Computed values

[DFT-PBEsol] WC-type NbN, Pt_Nb, 1 out of 18: DOS within ~0.4 eV of EF = 0.161 states/eV per atom